Calculated properties

According to r2SCAN-L, Ti5WRu6 (Immm) has an electronic density of states near the Fermi level (within about 0.4 eV) of 0.776 states/eV per atom.
At the OFR2 level, ordered Hf0.8Zr0.2S1.6Te0.4 (P3m1, no. 156) shows an electronic density of states near the Fermi level (within about 0.4 eV) of 0.228 states/eV per atom.
At the r²SCAN level, Mn at the Cu position in Rh-Ni-Cu-Zn compound RhNiCuZn (F-43m, no. 216) (1 in 8) shows an electronic density of states near the Fermi level (within about 0.4 eV) of 0.826 states/eV per atom, a DOS spin polarization near EF of -35.26 %, a total spin magnetic moment of the cell of 8.969 μB and a maximum spin magnetic moment on a single atom of 3.766 μB.
According to GGA-PBEsol, Sb at the Ir position in barium iridium oxide Ba2Ir3O9 (I23, no. 197) (1 in 6) has an electronic density of states near the Fermi level (within about 0.4 eV) of 0.482 states/eV per atom.
At the GGA-PBEsol level, neutral antisite Ga on the Ca sublattice in Ca-Pt-Pd-Ga compound CaPtPdGa2 (P4/nmm, no. 129) (30-atom cell) shows an electronic density of states near the Fermi level (within about 0.4 eV) of 0.408 states/eV per atom.
At the r2SCAN+SOC level, a neutral Cu-on-Y antisite in Mg3Y3CuSi2 (P-62m) (27-atom cell) shows an electronic density of states near the Fermi level (within about 0.4 eV) of 0.315 states/eV per atom.
At the SCAN+rVV10 level, the Ta-Rh-Pt compound Ta6RhPt5 (Immm, no. 71) shows an electronic density of states near the Fermi level (within about 0.4 eV) of 0.506 states/eV per atom.
According to r2SCAN+D3(BJ), ordered InSbTe2.5S0.5 (Cm, no. 8) has an electronic density of states near the Fermi level (within about 0.4 eV) of 0.134 states/eV per atom and an enthalpy of mixing ΔH_mix from the P3m1 end members InSbS3 and InSbTe3 of 7.311 meV per atom.
According to r2SCAN+SOC, Pb substituting for Bi (site 2 of 2) in La4Bi3Te (I4/mmm) (6.67% Pb) has an electronic density of states near the Fermi level (within about 0.4 eV) of 0.331 states/eV per atom.
According to OFR2, Ge at the Al position in Nb-Pt-Al compound Nb6PtAl (Pm-3, no. 200) (1 in 4) has an electronic density of states near the Fermi level (within about 0.4 eV) of 1.166 states/eV per atom.
At the BEEF-vdW level, a neutral Ir vacancy in ZrIrCuAl (F-43m) (32-atom cell) shows an electronic density of states near the Fermi level (within about 0.4 eV) of 0.596 states/eV per atom.
According to HSE12, a neutral Te vacancy (site 2 of 2) in Hf3PtS4Te4 (P2/m, no. 10) (24-atom cell) (remark: doubtful: the average over energy may be far from the value at the Fermi level itself, and can even change the other way) has an electronic density of states near the Fermi level (within about 0.4 eV) of 0.194 states/eV per atom.
According to GGA-PBEsol, a neutral Na vacancy (6-fold site) in Na16Ba6N (Im-3m) (46-atom cell) has an electronic density of states near the Fermi level (within about 0.4 eV) of 0.825 states/eV per atom.
At the GGA-PBEsol level, Li substituting for Ga in Nb4GaC2P (P-6m2) (1 in 4) shows an electronic density of states near the Fermi level (within about 0.4 eV) of 0.361 states/eV per atom.
At the HSE level, Pt at the Ru position in magnesium ruthenium boride MgRu2B2 (P4/mbm, no. 127) (1 in 12) shows an electronic density of states near the Fermi level (within about 0.4 eV) of 0.198 states/eV per atom.
According to r2SCAN+rVV10, Au substituting for Ni (next to 6 Al and 6 Ni) in Ni5Al3 (Cmmm) (1 in 20) has an electronic density of states near the Fermi level (within about 0.4 eV) of 0.451 states/eV per atom.
At the LDA level, ordered Sn0.5Ge0.4Si0.1 (Cm, no. 8) shows an electronic density of states near the Fermi level (within about 0.4 eV) of 0.083 states/eV per atom.
According to LDA, TaMo3Se6Te2 (P1) has an electronic density of states near the Fermi level (within about 0.4 eV) of 0.383 states/eV per atom.
According to GGA-PBEsol, Zn at the Al position (8-fold site) in Sc-Co-Al compound Sc3Co2Al4 (P-6, no. 174) (1 in 12) has an electronic density of states near the Fermi level (within about 0.4 eV) of 0.642 states/eV per atom, a DOS spin polarization near EF of -5.56 %, a total spin magnetic moment of the cell of 1.451 μB and a maximum spin magnetic moment on a single atom of 0.494 μB.
According to r2SCAN+SOC, Mg substituting for Zn in Ni3ZnC (Pm-3m) (1 in 8) has an electronic density of states near the Fermi level (within about 0.4 eV) of 0.604 states/eV per atom.
According to r²SCAN, Zr at the Ta position (next to 5 Al, 7 Cu, 3 Ta and 1 W) in Ta-W-Cu-Al compound Ta3WCu4Al4 (Cm, no. 8) (11.1% Zr) (remark: doubtful: the average over energy may be far from the value at the Fermi level itself, and can even change the other way) has an electronic density of states near the Fermi level (within about 0.4 eV) of 0.425 states/eV per atom.
At the HSE12s level, Cd substituting for Ge in Ti5Ge3 (P63/mcm) (1 in 12) shows an electronic density of states near the Fermi level (within about 0.4 eV) of 0.450 states/eV per atom.
At the r²SCAN level, vanadium at the Au position in A15 Ta3Au (Pm-3n, no. 223) (12.5% V) shows an electronic density of states near the Fermi level (within about 0.4 eV) of 0.967 states/eV per atom.
According to GGA-PBEsol, CaZnSn (Pnma) has an electronic density of states near the Fermi level (within about 0.4 eV) of 0.267 states/eV per atom.